* Sr₅Ca₆La (space group No. 71): r²SCAN ⟨q_Bader⟩(Sr) 0.78 e, ⟨q_Bader⟩(Ca) -0.22 e, ⟨q_Bader⟩(La) -2.59 e